formula, space group, case, theory, result
Sr2AlNbO6, P4/mmm, +1% uniaxial strain parallel to [001], HSE06, unit-cell parameter a 3.910 Å; lattice parameter c 7.869 Å; ρ_calc 5.398 g/cc; nearest-neighbor distance averaged over all atoms 2.082 Å; minimum first-shell distance around Nb 1.953 Å; d_max from Nb to its first coordination shell 1.955 Å
ordered Al0.5Ga0.5Te, P4/nmm, (001) plane strained biaxially by -0.5%, r2SCAN, calculated band gap 0.0 eV
Cs2HgPo2, C2/m, -, PBEsol, hole eff. mass (directional harmonic avg.) 0.505 m0
SeOCl2, Pca2_1, -, LDA, E_f -0.6 eV atom⁻¹